Crystal  Symmetry  Case  Theory  Remark  Result
rutile TiO₂ with 1 Ti replaced by Sc and 1 O by F in a supercell of 16 formula units  -  T = 0 K, single domain, strain fixed at the zero-stress geometry, most favorable configuration found, SG Cm, ideal rutile cell axes, a ≤ b  r2SCAN+rVV10 with PBEsol's Born charges and ε∞  this method missed its lab check; a very soft mode makes the permittivity uncertain along one axis; functionals disagree on how polar it is; the cell is polar, so this may be a frozen ferroelectric's response; undoped rutile TiO2 comes out much too soft  lowest principal static permittivity 239; middle principal static permittivity 540; highest principal static permittivity 620
amorphous indium-gallium oxide (2:1 In:Ga)  -  O atom (bonded to 3 In and 1 Ga; 2.58 Å from the defect) at an O vacancy holding two H (charge 0; as two H on metals; the missing O was bonded to 3 In and 1 Ga; nearest metals Ga at 1.9 Å, In at 2.2 Å, In at 2.3 Å, In at 2.5 Å and In at 3.4 Å)  r2SCAN  not checked against measurements; a learned potential made the glass; with the core hole its sign may differ  initial-state O 1s binding-energy shift (relative to its element's mean in the defect-free film) 0.43 eV; initial-state O 1s binding-energy shift (relative to the same atom without the defect) 0.04 eV
B2 ScAg  Pm-3m  r2SCAN structure  HSE06 + Boltzmann transport with a constant relaxation time  the same calculation in r2SCAN missed its lab check on Hall coefficients for a constant mean free path  ordinary weak-field Hall coefficient at 295 K (negative if electron-like) 0.394 ×10⁻¹⁰ m³/C
amorphous In-Ga-Zn-O (In:Ga:Zn = 4:1:1)  -  metal atom (of those within 4 Å) whose 1s level changes most at an O vacancy (charge +2)  r2SCAN ΔSCF  not checked against measurements; a learned potential made the glass; without the cell's charged background, about 0.2 eV higher per unit of positive charge; most sites include a lasting rearrangement of the glass  core-level In 3d binding-energy shift (relative to its element's mean in the defect-free film, mean over 13 sites where that is In) 0.32 eV; core-level In 3d binding-energy shift (relative to its element's mean in the defect-free film, lowest of 13 sites where that is In) -0.64 eV; core-level In 3d binding-energy shift (relative to its element's mean in the defect-free film, highest of 13 sites where that is In) 0.81 eV
RhAl thermal ALD on Al/Rh-terminated RhAl(110) using RhCl₃ followed by Al(CH₃CH(CH₂)CH₃)3  -  doses: 10 Pa for 2 s then 100 Pa for 10 s, with 5 s purges  a mean-field microkinetic model on RPBE//rev-vdW-DF2 (worse than guessing on published processes)  this model missed its lab check; growth from the precursor alone may be false; saturation is unsure, as dense layers rebuild the surface; no growth of RhAl; that may be false, as this functional puts deposition too far uphill; not yet steady  net Al growth per cycle (100 °C) 0.00 atoms/nm²; net Rh growth per cycle (100 °C) 0.064 atoms/nm²
aqueous conversion of [Hf(HO2)(OH)(H2O)5]²⁺ (distorted dodecahedral, singlet, ligand bound by 1 O and 1 OH, protonated at coordinated O) to [Hf(O2)(H2O)5]²⁺ (pentagonal bipyramidal, singlet, ligand bound by 2 O)  -  balanced by liquid water; ligand, in any protonation state: peroxide  LC-ωPBE-D3(BJ)/SMD//B3LYP-D4 with no outer waters  not checked against measurements  standard Gibbs energy change at 25 °C 0.4 kJ/mol
CH2CH adsorbed on Si-terminated ZrSi2(021) (axes c < a < b)  -  -  r2SCAN+rVV10//rev-vdW-DF2  the same calculation in rev-vdW-DF2 missed its lab check  formation energy (against CH4(g) and H2(g)) 1.51 eV
elementary step C₂H₆* + * → C₂H₅* + H* on tetragonal WSi₂(112) with Si termination  -  -  rev-vdW-DF2  this method missed its lab check  activation barrier from the adsorbed reactant 1.31 eV; energy of the transition state relative to the gas-phase reactant 1.07 eV
BHF2 adsorbed on W(110)  -  -  rev-vdW-DF2  -  shortest bond from adsorbate F to surface W 2.42 Å; shortest bond from adsorbate B to surface W 2.29 Å; shortest bond from adsorbate H to surface W 1.91 Å; F-B bond length within the adsorbate 1.41 Å; B-H bond length within the adsorbate 1.33 Å
La atom inserted into amorphous Al₂SiO₅  -  net charge +1, Fermi energy at midgap, cell average over ground-state sites  r2SCAN+rVV10 on r2SCAN geometries  not checked against measurements; a learned potential made the glass  solution energy (against bulk La) -2.41 eV; solution energy (against a free La atom) -6.63 eV
Mo(110) (clean surface)  -  ordered monolayer of the carboxylic acid C12H24O3 (R-COOH → RCOO* + ½ H2, R = 11-hydroxyundecyl), areal density 3.58 nm⁻², 1-molecule supercell  r2SCAN+rVV10 on rev-vdW-DF2 geometries  not checked against measurements  work function of the uncoated surface 4.76 eV
reaction Al(CH₃)₂* + RuCl₂(CO)₃* → Al(CH₃)₂Cl* + RuCl(CO)₃* on the Al-terminated RuAl(100) surface  -  -  harmonic transition-state theory on r2SCAN+rVV10//rev-vdW-DF2  the same calculation in rev-vdW-DF2 missed its lab check on barriers; close to its periodic image, so may depend on the cell's size; no saddle, as the path falls straight to the products  log10 of the forward rate constant in s⁻¹ (200 °C, per site at unit coverages) 12.7; log10 of the forward rate constant in s⁻¹ (300 °C, per site at unit coverages) 12.6; log10 of the forward rate constant in s⁻¹ (400 °C, per site at unit coverages) 12.6; log10 of the backward rate constant in s⁻¹ (300 °C, per site at unit coverages) 2.0